DFT results

SiO$_{2}$ (amorphous, surface OH: 4.1 nm⁻²), band of the Si-O stretch of OH bonded to Si (2 modes per cell) at the reacting site before the step O-H* + (O)2Hf(NEtMe)2* → (O)3Hf(NEtMe)* + HNEtMe (earlier: Hf(NEtMe)4 binds at O-H and loses NEtMe as HNEtMe, then the grafted group loses NEtMe as HNEtMe to another O-H), 1.5 nm² per periodic cell / r2SCAN+rVV10 (remark: one small patch, and a learned potential made the glass) / average length of the stretching bonds 1.600 angstrom / Cartesian spring constant between the bonded atoms along the internuclear axis 31.1 eV/Å² / share of the assigned vibration in the band 31 %
bare Ru(0001), band of the C-C stretch of CH bonded to two C and Ru (mixed with the bend of CH bonded to two C and two Ru; the 4th highest in wavenumber of 4 such; one mode per cell) at the reacting site after the step RuCp2 → C10H9Ru* + H* (RuCp2 dissociates at a C-H bond of a ring), 1.0 nm² cell / r2SCAN+rVV10 (remark: the product may have lower forms) / average length of the stretching bonds 1.428 angstrom / Cartesian spring constant between the bonded atoms along the internuclear axis 27.5 eV/Å² / share of the assigned vibration in the band 44 %
InGaZnO$_{4}$ (amorphous, surface OH: 6.9 nm⁻²), band of the O-H stretch of hydrogen-bonded OH bonded to Ga and In (the lower in wavenumber of 2 such; one mode per cell) at the reacting site after the step O-H* + WF6 → O-WF5* + HF, 1.2 nm² per periodic cell / PBEsol (remark: one small patch, and a learned potential made the glass; the product may have lower forms) / average length of the stretching bonds 1.009 angstrom
β-Si3N4(0001) with 6.0 NH2 and 6.0 NH per nm², band of the C-C stretch of CH bonded to two C (mixed with the bend of CH bonded to two C; the 2nd highest in wavenumber of 3 such; one mode per cell) at the reacting site after the step N-H* + SiPh(OMe)3 → N-SiPh(OMe)2* + MeOH, 1.5 nm² cell / PBEsol (remark: the product may have lower forms) / average length of the stretching bonds 1.402 angstrom